Calculated properties

| crystal | symmetry | system | functional | remark | result |
|---|---|---|---|---|---|
| cubic NaBr(110)/orthorhombic SrZnO2(001) | - | - | r2SCAN+rVV10 | - | interfacial work of separation 1.16 J/m2; minimum interfacial distance 2.18 angstrom; interface dipole Δ -0.0309 eV |
| orthorhombic BaGe | Cmcm | - | r2SCAN | - | enthalpy of formation -0.72 eV per atom |
| fcc Au(100)/cubic CuI(100), lattice match 2 | - | - | r2SCAN+rVV10 | - | minimum interfacial distance 2.61 angstrom; interface dipole Δ 0.0288 eV |
| monoclinic AlGa3N4(010) [wurtzite (11-20)]/hexagonal GaN(11-20) | - | - | r2SCAN+rVV10 | - | interfacial work of separation 4.43 J/m2; minimum interfacial distance 1.89 angstrom; interface dipole Δ -0.218 eV |
| Pm-3m CoAl(100) on P42/mnm MgF2(110) | - | - | r2SCAN+rVV10 | - | minimum interfacial distance 1.91 angstrom; interface dipole Δ 0.213 eV |
| fcc Pt(110)/cubic V3Ge(110) | - | - | r2SCAN+rVV10 | - | interfacial work of separation 7.18 J/m2; minimum interfacial distance 2.39 angstrom; Φ(Pt) − Φ(V3Ge) 1.66 eV |
| cubic KZnF3(110)/tetragonal ZnF2(100) | - | - | r2SCAN+rVV10 | - | interfacial work of separation 1.10 J/m2; minimum interfacial distance 1.98 angstrom; interface dipole Δ -0.615 eV |
| rhombohedral Sr3P2O8(0001)/cubic CdTe(111)B junction | - | - | r2SCAN+rVV10 with HSE06 band edges | - | band offset VBM(Sr3P2O8) − VBM(CdTe) -2.25 eV; band offset CBM(Sr3P2O8) − CBM(CdTe) 3.99 eV |
| R-3m PtCoO2(0001) on P63/mmc Ti(0001), fit 3 | - | - | r2SCAN+rVV10 | - | interfacial work of separation 8.34 J/m2; minimum interfacial distance 2.59 angstrom; Φ(PtCoO2) − Φ(Ti) 0.225 eV |
| cubic RbBr(110)/orthorhombic RbO(001) | - | - | r2SCAN+rVV10 | - | interfacial work of separation 0.144 J/m2; minimum interfacial distance 3.36 angstrom; interface dipole Δ -0.00740 eV |
| Au(001) on Sr-ended SrHfO3(101) (orthorhombic perovskite structure) | - | - | r2SCAN+rVV10 with HSE06 band edges | - | Φ_Bn 3.14 eV |
| tetragonal RaLaFe2O5 | P4/mmm | - | r2SCAN+U | - | largest atomic magnetic moment 3.66 μB; magnetization 0.00 T; absolute spin polarisation at the Fermi level 0.00 %; energy by which FM order is favored over the best competing order -108 meV per magnetic atom |
| Fm-3m Pd(110) on Pnma Pd3B(001), fit 2 | - | - | r2SCAN+rVV10 | - | interfacial work of separation 3.33 J/m2; minimum interfacial distance 2.03 angstrom; Φ(Pd) − Φ(Pd3B) -0.0555 eV |
| bcc Mo(110)/hexagonal Cr2AlC(0001), lattice match 2 | - | - | r2SCAN+rVV10 | - | interfacial work of separation 5.67 J/m2; minimum interfacial distance 2.38 angstrom; Φ(Mo) − Φ(Cr2AlC) -0.00741 eV |
| cubic Er2RuIr | Fm-3m | partner: Cu(001), face: (1 0 0) | r2SCAN+rVV10 | - | r2SCAN+rVV10 work of adhesion W_ad with Cu(001) 3.59 J/m2; W_ad/W_coh with Cu(001) (r²SCAN+rVV10) 0.88 |
| cubic NaCl(110)/zinc-blende AlSb(110), lattice match 2 | - | - | r2SCAN+rVV10 | - | interfacial work of separation 0.271 J/m2; minimum interfacial distance 2.33 angstrom; interface dipole Δ -1.67 eV |
| bilayer with PtSTe on top of PtS2 | - | - | r2SCAN+rVV10 with HSE06 band edges | this method failed a lab check: barrier for holes | band offset VBM(PtS2) − VBM(PtSTe) -1.65 eV |
| Fm-3m NbC(100) on I4/mmm NbPd3(001) | - | - | r2SCAN+rVV10 | - | interfacial work of separation 3.19 J/m2; minimum interfacial distance 2.07 angstrom; Φ(NbC) − Φ(NbPd3) -1.12 eV |
| 1T'-MoTe2(001)/monoclinic HfO2(11-1) | - | - | r2SCAN+rVV10 | - | minimum interfacial distance 3.02 angstrom; interface dipole Δ -0.515 eV |
| orthorhombic Cr3C2(001) on cubic C(100) | - | - | r2SCAN+rVV10 with HSE06 band edges | this method failed a lab check: a barrier's change between two metals on one substrate | Φ_Bn 3.91 eV; Φ_Bp 1.39 eV |
| tetragonal Mn3Fe2B2 | I4_1/amd | - | r2SCAN | - | total magnetic moment per atom 0.00 Bohr magnetons per atom |
| fcc Al(100) on rock-salt KI(100) | - | - | r2SCAN+rVV10 with HSE06 band edges | this method failed a lab check: a barrier's change between two metals on one substrate | Φ_Bn 2.45 eV; Φ_Bp 2.26 eV |
| Pbcn Mo2C(101) on P-3m1 La2O3(01-11) | - | - | r2SCAN+rVV10 | - | minimum interfacial distance 2.10 angstrom; interface dipole Δ 2.12 eV |
| junction between In0.25Ga0.75As0.0625Sb0.9375 and AlSb0.875As0.125, (001) orientation, at the in-plane lattice constant of GaSb | - | - | HSE06 with spin–orbit coupling | - | band offset CBM(AlAs0.125Sb0.875) − CBM(In0.25Ga0.75As0.0625Sb0.9375) 0.608 eV; band offset VBM(In0.25Ga0.75As0.0625Sb0.9375) − VBM(AlAs0.125Sb0.875) 0.555 eV; calculated band gap E_g of In0.25Ga0.75As0.0625Sb0.9375 0.345 eV; calculated band gap E_g of AlSb0.875As0.125 1.51 eV |